DFT results

monoclinic HfO2(001) on amorphous SiO2, Hf atom (bonded to 6 O at 2.02 to 2.22 Å; 2.4 Å from the defect's centre; 1.5 Å into the monoclinic HfO2 from the interface) at an O vacancy (charge -1; spin moment 1 μB; 0.2 Å into the monoclinic HfO2 from the interface) in a stack by HSE06 ΔSCF (remark: atoms' shifts narrowly missed their lab check; one small model of the interface; the mean of any spin-split line; the frozen core made Hf's shifts 21% too large in test molecules) => Hf 4f XPS chemical shift from the mean line inside the monoclinic HfO2 layer of the defect-free stack -1.24 eV
monoclinic HfO2 (space group P21/c), Cd on Hf's site, charge -2, atom: Hf with 7 O at 1.95 to 2.30 Å, 3.9 Å from the defect by PBEsol ΔSCF on r²SCAN geometries (remark: such values missed their lab check, which had only other elements; the frozen core may make Hf's shifts 10 to 20% too large) => Hf 4f core-level shift relative to the perfect crystal -0.57 eV
stack of HfO2 (monoclinic, (010) orientation) between TiN(001) electrodes with its oxygen content raised by 7.5 atoms/nm², Hf atom (bonded to 7 O at 2.04 to 2.38 Å; 2.1 Å from the defect's centre; 3.2 Å into the monoclinic HfO2(010) from the electrode's outer plane) at an O vacancy (2.1 Å into the monoclinic HfO2(010) from the electrode's outer plane) in a stack by PBEsol ΔSCF on r²SCAN geometries (remark: atoms' shifts narrowly missed their lab check; one small model of the interface; includes a wider rearrangement of the stack; the frozen core made Hf's shifts 21% too large in test molecules) => defect-induced shift in the Hf 4f binding energy of the same atom 0.12 eV, initial-state contribution to the Hf 4f core-level shift relative to the same atom without the defect 0.07 eV, Hf 4f ΔBE, final-state part (with defect minus without, same atom) 0.05 eV